According to PBEsol, the Pb impurity on the (111) surface of Cu in Fm-3m (unreconstructed stepped (332) slab, type-B close-packed step edge with a triangular microfacet, terraces 11.7 Å across, 7.6 Å of step per Pb atom) (remark: the same calculation in r2SCAN+rVV10 missed its lab check; sensitive to the k-mesh) has an E_terrace − E_step (total energies at the most stable site of each kind, positive if the step is preferred) of 0.37 eV, a step energy change Δβ per unit length (Pb moved from terrace to step) of -49 meV/Å, a log10 of the step-to-terrace site occupancy ratio (most stable site of each, dilute Boltzmann estimate at 25 °C) of 6.3, a log10 of the step-to-terrace site occupancy ratio (most stable site of each, dilute Boltzmann estimate at 200 °C) of 4.0 and a log10 of the step-to-terrace site occupancy ratio (most stable site of each, dilute Boltzmann estimate at 400 °C) of 2.8.